First-principles data

crystal, case, functional, remark, result
the gas-phase reaction SiH3(NEt2) + HF → SiH3F + HNEt2, -, PBE0-D3(BJ), -, imaginary frequency of the transition state (absolute value) 455 cm⁻¹; length of the F-H bond being cleaved at the first-order saddle point 1.269 Å; length of the Si-N bond being cleaved at the first-order saddle point 1.841 Å; TS N-H bond distance (bond being made) 1.160 Å; TS Si-F bond distance (bond being made) 2.268 Å
reaction Rh(CH2CHCH2)3(g) + 5/2 SiH2Cl2(g) → RhSi(s) + 3 CH3CHCH2(g) + 3/2 SiCl2(g) + 2 HCl(g), -, ωB97M(2) with measured sublimation enthalpies and rev-vdW-DF2's formation energy of the solid, the same calculation in ωB97M-V missed its lab check, 298 K reaction enthalpy 0.32 eV
clean W(110), "reaction Mo(MeCp)(CO)2(NO) → O* + C8H7MoNO2* (Mo(MeCp)(CO)2(NO) = dicarbonyl(methylcyclopentadienyl)(nitrosyl)molybdenum) at a full inhibitor layer of acetylacetone (enol) (bound by Hacac → C5H7O2* + ½ H2; 2.7 per nm²), 1.48 nm² periodic slab, gas held at 10 Pa", transition-state theory on optB88-vdW//r2SCAN+rVV10, "not checked against measurements; a spectator ligand has slipped on or left its metal; from a constrained structure, not a true saddle; the top may be a constrained point on the way into the layer; with estimated vibrations", log10 of the back-reaction rate constant in s⁻¹ at 250 °C -2.7
the reaction CH3NC(CH3)NCH* + O* → CH3NC(CH3)NC* + OH* on Ir(111), -, r2SCAN+rVV10//rev-vdW-DF2, not checked against measurements, "reaction energy relative to isolated adsorbed species, without coadsorbate interactions 0.16 eV"
the reaction Rh(Me-amd)(CO)2* → Rh(CO)2* + Me-amd* on Al/Rh-terminated RhAl(110), "Me-amd: N,N'-dimethylacetamidinate", r2SCAN+rVV10//rev-vdW-DF2, this method puts whole depositions too far uphill, "reaction energy relative to isolated adsorbed species, without coadsorbate interactions -0.75 eV"
reaction of BCl3 with CH3OH to form BCl2OCH3 and HCl in the gas phase, -, PBE0-D3(BJ)//ωB97X-D3(BJ), the same calculation in ωB97M-V missed its lab check on activation energies, 298 K activation enthalpy for the singlet channel measured from the separated-reactant asymptote 14.2 kJ/mol
interstitial O in amorphous In-Zn oxide (In:Zn = 5:1), "mean over 3 sites with 3 In + 1 Zn around the defect's anion, Fermi level at the conduction band minimum, against ½O2", HSE06 hybrid DFT, "a learned potential made the glass; not checked against measurements, and a related check on crystals missed", E_f (q = -2) -0.43 eV
hydrogenated amorphous silicon carbonitride (SiCN:H) with 21% H (modelled as Si46N32C26H28), "reaction Si-C + HF → Si-F + H-C of one molecule with one Si-C bond, at one 2.03 Å bond picked for a low transition state, with the attacked Si bonded to 2 N and 2 C, and the leaving C to 4 Si at angles of 112°, 121° and 131° to the bond, at the transition state", r2SCAN+rVV10, the glass is a bond-switching model, imaginary vibrational frequency with the remaining glass atoms frozen 598 cm⁻¹; distance between the attacked Si and the leaving C 2.23 Å; d(Si–F) between the attacked atom and the F from the molecule 2.21 Å; d(F_molecule–H_transferred) 1.16 Å; d(C_leaving–H_transferred) 1.38 Å
"MoF2 adsorbate on Mo5Si3(110), Si-terminated", -, RPBE//rev-vdW-DF2, the same calculation in rev-vdW-DF2 missed its lab check, "formation energy with Mo(s), HF(g) and H2(g) as reference states -0.76 eV"
bare rutile TiO2(110), "ordered monolayer of the phosphonic acid C12H27O3P (R-PO(OH)2 → RPO3H* + H*, R = dodecyl, H* on a surface anion)", rev-vdW-DF2, "not checked against measurements; sensitive to the slab's thickness; a small difference, which magnifies errors; at one density or more, not every molecule is bonded to the surface; at one density or more, protons moved, so the layer isn't quite the equation's product", grafting energy per additional molecule between grafting densities of 3.49 and 5.23 nm⁻² (negative = favourable) -1.8 eV
elemental silicon (Si), "scandium interstitial (Sc_{i}), charge +1, spin 1, about C3v symmetry, nucleus: Si with 4 Si at 2.32 to 2.35 Å, 4.83 Å from the atom with the most spin, mean of 3 alike", PBEsol on HSE06 geometries, the ground state is unsure; the isotropic part lacks core polarization, A_iso(²⁹Si) -7.84 MHz; ²⁹Si anisotropic HFCC A_aniso (A∥ = A_iso + 2A_aniso) 0.04 MHz
the second transition state in the aqueous cleavage of the Si-O bond of SiF3-OGe(OH)3 (a cluster model of SiGe's oxide) by water, "3 further explicit waters, in pure water, associative path; at this point: H transfer", B3LYP-D4/C-PCM, -, interatomic distance r(Si-O) for the bond to the departing group 1.653 Å; unsigned wavenumber of the imaginary mode 487 cm⁻¹